Simulation summary

At the ωB97M-V with measured sublimation enthalpies level, the reaction MoH2Cp2(g) + 26/3 O3(g) → Mo(s) + 10 CO2(g) + 6 H2O(g) (remark: this method missed its lab check) shows a heat of reaction at 298 K (ΔH) of -74.09 eV.

At the ωB97M-V with measured sublimation enthalpies level, WCl5(g) + 5/2 CH3OH(g) → W(s) + 5/2 HCHO(g) + 5 HCl(g) (remark: this method missed its lab check) shows a heat of reaction at 298 K (ΔH) of 2.24 eV.

According to ωB97M(2) with measured sublimation enthalpies, the reaction Ni(acac)2(g) + 6 NH3(g) → Ni(s) + 6 HCN(g) + 4 CO(g) + 13 H2(g) (acac: acetylacetonate) (remark: the same calculation in ωB97M-V missed its lab check) has a heat of reaction at 298 K (ΔH) of 14.95 eV.

According to ωB97M-V with measured sublimation enthalpies, the reaction Cu(hfac)2(g) + 7 N2O(g) → Cu(s) + 5/2 CF4(g) + 7/2 CO2(g) + 4 CO(g) + 7 N2(g) + 2 HF(g) (hfac: hexafluoroacetylacetonate) (remark: this method missed its lab check) has a heat of reaction at 298 K (ΔH) of -21.99 eV.

According to ωB97M(2) with measured sublimation enthalpies and rev-vdW-DF2's formation energy of the solid, the reaction Sc(acac)3(g) + SiH2Cl2(g) → ScSi(s) + 9/4 CH3C(O)CHCCH2(g) + 15/4 CO(g) + 15/4 H2(g) + 2 HCl(g) (acac: acetylacetonate) (remark: the same calculation in ωB97M-V missed its lab check) has a heat of reaction at 298 K (ΔH) of 14.40 eV.

At the CCSD(T) with measured sublimation enthalpies level, the reaction Ir(MeCp)(chd)(g) + 12 H2O(g) → Ir(s) + C6H6(g) + 6 CO2(g) + 33/2 H2(g) (chd: 1,3-cyclohexadiene) shows a heat of reaction at 298 K (ΔH) of 4.77 eV.